Calculated properties

| Formula | System | Method | Remark | Result |
|---|---|---|---|---|
| Ge(110):F with one F per top Ge | etch step (*Ge)(*GeF)2GeF + MeOH(g) → (*Ge)(*GeF)2Ge(OCH3) + HF(g) (MeOH replacing F), 1.36 nm² cell | rev-vdW-DF2//r2SCAN+rVV10 | r2SCAN+rVV10 missed its lab check on barriers | reaction barrier with respect to the adsorbed reactant 0.46 eV; apparent activation barrier relative to the separated reactants -0.21 eV; barrier for the reverse step, starting from an intermediate 0.25 eV; overall activation barrier including product desorption (maximum energy increase from any state to a subsequent one) 0.60 eV |
| amorphous SiO2 with a surface OH density of 4.1 nm⁻² | reaction O-H* + O-In(OH)2* → (O)2In(OH)* + H2O (condensation; following O-H* + InMe3 → O-InMe2* + CH4 and then O-InMe2* + H2O → O-InMe(OH)* + CH4 and then O-InMe(OH)* + H2O → O-In(OH)2* + CH4; the grafted In is bonded to one O and one OH of the surface), 1.45 nm² cell | HSE06-D3(BJ)//r2SCAN+rVV10 | not checked against measurements; one patch of a glass that a learned potential made | activation energy 0.22 eV; activation barrier for the reverse reaction, starting from the adsorbed products 0.15 eV; overall E_a (max. rise from any state to a later state, incl. desorption) 0.98 eV |
| amorphous phase of CaMgSi2O6 | reaction Ca-O + NH3 → Ca-NH2 + H-O of one molecule with one Ca-O bond, at the bond with the lowest transition state found | r2SCAN on r2SCAN+rVV10 geometries | barely checked against measurements; a learned potential made the glass; probably about 0.2 eV too low, to judge by coupled cluster on molecules; the search is unsure in glasses with a metal; the attacked bond doesn't fully break; includes the molecule's move from another atom, where it may react more easily | activation energy relative to the molecule's lowest-energy state next to the bond 1.09 eV |
| OH-terminated α-Al2O3(0001) with a bridging-OH coverage of 15.3 per nm² | reaction O-H* + Co(iPr-amd)2 → O-Co(iPr-amd)* + HiPr-amd (first ligand exchange; iPr-amd = N,N'-diisopropylacetamidinato), 1.37 nm² cell | ωB97M-V//r2SCAN+rVV10 | r2SCAN+rVV10 missed its lab check on barriers; crowded by its periodic images | activation energy with respect to the adsorbed reactant 0.48 eV; relative energy of the transition state (zero = separated reactants) -0.99 eV; E_a,rev (from adsorbed products) 0.45 eV |
| amorphous Si2N2O with 1.7 × 10¹⁴ NH2/cm², 3.4 × 10¹⁴ OH/cm² and 3.4 × 10¹⁴ NH/cm² | etch step (*N)(*O)2Si(NH2) + HF(g) + NH3(g) → (*N)(*O)SiF(NH2) + *OH + NH3(g) (HF breaking the Si-O back bond, with NH3 as the proton's relay), at the Si that starts bonded to O at 1.63, O at 1.64, N at 1.71 and N at 1.72 Å, whose 1.63 Å bond breaks, 1.18 nm² cell | rev-vdW-DF2//r2SCAN+rVV10 | r2SCAN+rVV10 missed its lab check on barriers; a higher saddle may lie on the way; a proton is already shared or passed in the adsorbed state; its edge-sharing tetrahedra may be unusually reactive; one patch of a glass that a learned potential made; one site of one small amorphous model; other bonds change too; the saddle covers only a later part of the step; the surface is metastable, as it has a lower form | reaction barrier measured from the adsorbed initial state 1.17 eV |
| amorphous Si3N4 slab bearing 4.3 NH2 and 4.3 NH per square nanometer of surface | etch step (*N)3Si(NH2) + HF(g) → (*N)3SiF + NH3(g) (HF replacing NH2, with a neighbouring group of the surface as the proton's relay), at the Si that starts bonded to N at 1.73, N at 1.73, N at 1.79 and N at 1.79 Å, whose 1.73 Å bond breaks, 1.16 nm² cell | RPBE//r2SCAN+rVV10 | r2SCAN+rVV10 missed its lab check on barriers; a higher saddle may lie on the way; its edge-sharing tetrahedra may be unusually reactive; one patch of a glass that a learned potential made; one site of one small amorphous model; the surface is metastable, as it has a lower form | reaction barrier measured from the adsorbed initial state 1.33 eV; transition state energy E_TS referenced to the free reactants 0.69 eV; E_a,rev (from adsorbed products) 1.78 eV |
| amorphous phase of Ta2O5 | reaction Ta-O + H2S → Ta-SH + H-O of one molecule with one Ta-O bond, at one 1.84 Å bond picked for a low transition state, with the attacked Ta bonded to 6 O, and the leaving O to 2 Ta at an angle of 141° to the bond | r2SCAN on r2SCAN+rVV10 geometries | barely checked against measurements; a learned potential made the glass; other bonds change too; probably about 0.2 eV too low, to judge by coupled cluster on molecules; the search is unsure in glasses with a metal; includes the molecule's move from another atom, where it may react more easily; the attacked bond doesn't fully break; a higher saddle may lie on the way | activation energy relative to the molecule's lowest-energy state next to the bond 0.76 eV |
| Si0.5Ge0.5(100)-(2×1):H (one H per dimer atom) | etch step (*Si)GeF3 + HF(g) → *SiH + GeF4(g) (HF breaking the last Ge-Si back bond; once the site has reacted with 2 HF), at the Ge that starts bonded to F at 1.73, F at 1.75, F at 1.75 and Si at 2.39 Å, whose 2.39 Å bond breaks, 1.22 nm² cell | RPBE//r2SCAN+rVV10 | r2SCAN+rVV10 missed its lab check on barriers; one random arrangement of the alloy | reaction barrier measured from the adsorbed initial state 2.17 eV; transition state energy E_TS referenced to the free reactants 2.03 eV |
| pristine monoclinic HfO2(001) | etch step SF4(g) → F (on 1 Hf) + F (on 2 Hf) + SF2 (on 1 O), with the surface's Hf-O parted (SF4 breaking its S-F bond), 1.06 nm² cell | r2SCAN+rVV10 | not checked against measurements; no saddle was found; the surface is metastable, as it has a lower form | activation energy referenced to the starting configuration of the path 0.00 eV |
| Si(111):H with one H per top Si | etch step (*Si)SiHF2 + H(g) → *Si• + SiH2F2(g) (H• breaking the last Si-Si back bond), 1.15 nm² cell | r2SCAN+rVV10 | this method missed its lab check on barriers; no saddle was found; semilocal DFT tends to lower or remove radicals' barriers | activation energy referenced to the starting configuration of the path 0.00 eV; overall activation barrier including product desorption (maximum energy increase from any state to a subsequent one) 0.20 eV |
| hydroxylated In2O3 (bixbyite) (111), 3.4 bridging OH/nm^2 | reaction O-ZnCl* + H2O → O-Zn(OH)* + HCl (co-reactant's ligand exchange; following O-H* + ZnCl2 → O-ZnCl* + HCl; the grafted Zn is bonded to one O and one OH of the surface), 1.78 nm² cell | RPBE//r2SCAN+rVV10 | r2SCAN+rVV10 missed its lab check on barriers; a lower path may exist; no saddle was found | activation energy with respect to the adsorbed reactant 1.71 eV |